Simulation summary

Q: What does PBEsol give for a Ba atom occupying a Rb lattice site in AuCsPRb (space group No. 11) (1 in 8) (remark: doubtful)?
A: The substitution energy is -0.22 eV.

Q: What does r2SCAN+rVV10 give for the (11-20) CrRbSe2 surface (space group No. 166) (7.6 Å film)?
A: The ionization energy is 3.66 eV.

Q: What does rev-vdW-DF2 give for AlGaSe3 (space group No. 36)?
A: The calculated band gap is 0.70 eV.

Q: What does r2SCAN give for the (110) Ca4FeO5 surface (space group No. 87) (10.4 Å film) (remark: doubtful: the result may have an error that comes from the set-up or the analysis)?
A: The largest spin moment on one atom is 3.465 μB.

Q: What does r2SCAN give for Te substituting for Se in Cd4AsSe2I (space group I-42m) (1 in 8)?
A: The calculated widest gap near the Fermi level is 0.866 eV and the calculated gap between filled and empty levels is 0.866 eV.

Q: What does PBEsol give for V5Rh4Pd (space group P4/mmm)?
A: The energy of formation is -0.35 eV/atom.

Task: estimate the r2SCAN result for neutral Cu on the La site (12-fold site) in Cu3La3Pd (space group No. 44) (35-atom cell).
Answer: density of states within about 0.4 eV of the Fermi level 0.749 states/eV per atom

Q: What does HSE06 give for Cu2GaNi3 (space group No. 164)?
A: The calculated band gap is 0.00 eV.

Task: estimate the PET-OMat-S (machine-learned potential) result for B4NbTa3 (space group No. 221).
Answer: transverse speed of sound in a polycrystal 3.580 km/s and elastic Debye temperature 513.8 K

Task: estimate the r2SCAN+D3(BJ)-ATM result for a free-standing 2D crystal of Br2NbSe2 (space group No. 12) (2 layers).
Answer: ionization energy 5.44 eV

Task: estimate the MACE-MPA-0 (machine-learned potential) result for a neutral S vacancy defect in Hg2SSe (space group No. 122) (32-atom cell, from the pure elements).
Answer: defect formation energy 1.89 eV

Q: What does HLE16 give for the (010) AsBa2HgSb surface (space group No. 11) (7.1 Å film)?
A: The ionization energy is 3.96 eV.

Q: What does PBEsol give for Pd3Pt12V (space group No. 123)?
A: The energy of formation is -0.16 eV/atom.

Task: estimate the PET-OMat-S (machine-learned potential) result for Ti3Ru (space group Fm-3m).
Answer: energy of formation -0.28 eV/atom

Q: What does r2SCAN give for a Cd atom occupying a Tl lattice site (site 2 of 2) in BiBr6InTl2 (space group No. 146) (1 in 8)?
A: The lattice constant a is 8.098 Å, the lattice constant c is 20.54 Å, the mean distance from the doped site to its 6 nearest neighbours is 3.139 Å and the change in volume per atom is -1.236 %.

Task: estimate the r2SCAN+rVV10 result for a Cr atom occupying a Sn lattice site (site 1 of 2) in S2Sn (space group No. 166) (1 in 12).
Answer: calculated widest gap near the Fermi level 1.055 eV and calculated gap between filled and empty levels 0.000 eV
Experimentally, undoped S2Sn (P-3m1) has a band gap of 2.2 eV (298 K, direct).

Q: What does HISS give for a neutral S vacancy defect (site 2 of 2) in Cd3S2Te (space group No. 186) (48-atom cell)?
A: The calculated widest gap near the Fermi level is 1.177 eV and the calculated gap between filled and empty levels is 1.177 eV.

Task: estimate the r2SCAN result for the (001) Nb2Ta8Zr surface (space group No. 12) (21.4 Å film).
Answer: work function 3.78 eV

Q: What does PBEsol give for the (001) EuGePt surface (space group No. 198) (9.7 Å film) (remark: doubtful: the cells may differ in a second way, such as a distortion that only some of them made, so their differences needn't come from the stated change)?
A: The work function is 3.78 eV.

Task: estimate the PBEsol result for a neutral Si-on-Se antisite (site 2 of 2) in Sc4SiSe3 (space group I4/mmm) (32-atom cell, from the pure elements).
Answer: defect formation energy 1.86 eV

Task: estimate the r2SCAN result for the (100) CuNi3 surface (space group No. 44) (3.7 Å film).
Answer: calculated band gap 0.00 eV

Q: What does PBEsol give for In3Os (space group No. 136)?
A: The energy of formation is 0.02 eV/atom.

Q: What does HSE06 give for a neutral O vacancy defect (site 2 of 3) in Lu2O5Ti (space group No. 15) (32-atom cell)?
A: The calculated widest gap near the Fermi level is 3.376 eV and the calculated gap between filled and empty levels is 1.311 eV.

Task: estimate the r2SCAN result for a P atom occupying a S lattice site (site 2 of 2) in Ag2S3SnTeZn (space group No. 1) (1 in 15).
Answer: substitution energy 1.50 eV

Task: estimate the r2SCAN result for Cl6In2Zr (space group No. 12) (remark: doubtful: it includes the strain energy of another functional's geometry).
Answer: energy of formation -1.62 eV/atom

Q: What does PET-OMat-S (machine-learned potential) give for the (110) surface of V2MoFe (space group Fm-3m) (6.2 Å film)?
A: The surface energy is 2.72 J/m2.

Task: estimate the LDA result for a Si atom occupying a S lattice site (site 1 of 8) in AsS2 (space group No. 4) (1 in 16) (remark: doubtful: it includes the strain energy of another functional's geometry).
Answer: substitution energy 1.85 eV

Q: What does r2SCAN give for Cd4HgSeTe4 (space group No. 1)?
A: The volume is 34.0 Å³/atom.

Task: estimate the PBEsol+D3(BJ) result for Br6Cs2GePb (space group No. 225).
Answer: calculated widest gap near the Fermi level 0.636 eV and calculated gap between filled and empty levels 0.636 eV

Q: What does LAK give for a Na atom occupying a K lattice site in NaCl-type BrK (1 in 16)?
A: The substitution energy is 0.54 eV.

Task: estimate the r2SCAN result for an Al atom occupying a Ga lattice site in half-Heusler GaLiSi (1 in 16).
Answer: lattice constant a 5.838 Å, mean distance from the doped site to its 8 nearest neighbours 2.568 Å and change in volume per atom 0.383 %

Q: What does r2SCAN give for AsB2Ir5Mg2 (space group No. 127)?
A: The lattice constant a is 9.399 Å and the lattice constant c is 2.955 Å.